First-principles data

Q: What does r2SCAN+rVV10 give for monoclinic Ni$_2$VSe$_4$ in C2/m, No. 12?
A: The E$_f$ is -0.56 eV per atom.

Task: estimate the DFT (r2SCAN) result for MnAl2O4 spinel in Fd-3m.
Answer: E$_f$ -2.93 eV per atom
Experimentally, it has a formation enthalpy of -2100.4 kJ/mol (cubic, 298 K).

Task: estimate the DFT (r2SCAN) result for TiZnCu2S4 in I-4.
Answer: E$_f$ -0.82 eV per atom

Q: What does hybrid DFT (HSE06) give for KDy(SO4)2 in P-3m1 (remark: 4f levels left out)?
A: The calculated minimum direct band gap is 7.25 eV.

Task: estimate the r2SCAN+D4 result for monoclinic LiOH·4H$_2$O in Cm, No. 8.
Answer: magnetic moment 0.00 Bohr magnetons per atom

Task: estimate the DFT (r2SCAN) result for monoclinic Ca$_2$BN$_2$(N$_3$) in C2/m, No. 12.
Answer: crystallographic density D$_x$ 2.18 g/cm³, energy relative to competing phases 42 meV per atom and cohesive energy (E$_{coh}$) 5.13 eV per atom

Task: estimate the r2SCAN+rVV10 result for LiTaSe3 in Pnma (no spin).
Answer: calculated minimum direct band gap 0.40 eV

Q: What does r2SCAN+U give for monoclinic Li$_3$Mn$_4$O$_8$ in C2/m, No. 12?
A: The calculated band gap E$_g$ is 1.57 eV.